Compound; Space group; Theory; Remark; net spin moment [μ_B/atom]
intermetallic Fe5Ni; P-3m1; r2SCAN meta-GGA; -; 2.42
TaNb4C4 (tantalum niobium carbide); C2/m; r2SCAN+rVV10; -; 0.00
intermetallic Li4Ag4Cd3; Immm; r2SCAN meta-GGA; -; 0.00
intermetallic LiCa2Ga3; Cm; r2SCAN meta-GGA; -; 0.00
YAlSe3 (yttrium aluminum selenide); Cmcm; r2SCAN+rVV10; -; 0.00
CuAl2Se4 (copper aluminum selenide); I-4; DFT-LDA; -; 0.00
SrAg2GeTe4; I222; r2SCAN meta-GGA; -; 0.00
Sc2HCl2; C2/m; r2SCAN meta-GGA; the magnetic order is undecided; 0.14
HfTe4 (hafnium telluride); P4/mcc; HSE06 hybrid DFT; -; 0.00
intermetallic CuZn5; P-62m; r2SCAN+rVV10; -; 0.00
AlB (aluminum boride); R3m; r2SCAN meta-GGA; -; 0.00
intermetallic Pd8Au2Al; C2/m; r2SCAN meta-GGA; -; 0.00
La4Pt3Te; P63/mmc; r2SCAN+rVV10; -; 0.00
intermetallic Mn3Zn11; Immm; r2SCAN meta-GGA; the magnetic order is undecided; 0.00
intermetallic Cu3Au7; C2/m; r2SCAN meta-GGA; -; 0.00
Nb3MoSe2S6; Imm2; rev-vdW-DF2; -; 0.00
Nd2MnGa6; Fm-3m; r2SCAN meta-GGA; 4f moments left out; 0.30
HfFe6Ge6-type GdMn6Ge6; -; r2SCAN meta-GGA; -; 0.45
TaMoTe4; Pmn21; r2SCAN meta-GGA; -; 0.00
Cu3Mn3Te8 (copper manganese telluride); R-3m; r2SCAN meta-GGA; -; 0.72
CaCu5-type YCu5; -; r2SCAN+rVV10; -; 0.00
Tb2MgGe3 (terbium magnesium germanide); Pnma; r2SCAN meta-GGA; 4f moments left out; 0.00
double perovskite Ba2ScNbO6; Fm-3m; r2SCAN meta-GGA; -; 0.00
intermetallic La6Ir3Sn; P21/m; r2SCAN meta-GGA; -; 0.00